Calculations on an O atom (in C3H9O4Si; bonded to C and Si; accepting an H bond from O) of the adsorbed product of the step O-SiMe2(OMe)* + O3 → O-SiMe(OMe)(OOOMe)* (earlier: SiMe2(OMe)2 binds at O-H and loses OMe as MeOH) on α-cristobalite SiO$_{2}$(101) surface with 4.9 single silanol groups per nm² (adsorbed at an areal density of 0.61/nm²) with r2SCAN+rVV10 (remark: the product may have lower forms) yield an oxygen–carbon bond length of 1.43 Å, an oxygen–silicon bond length of 1.64 Å, a H-bond distance as acceptor, measured to the H on the donor O of 1.72 Å and a height h above the top non-H atom of the adsorbate-free slab of 1.6 Å.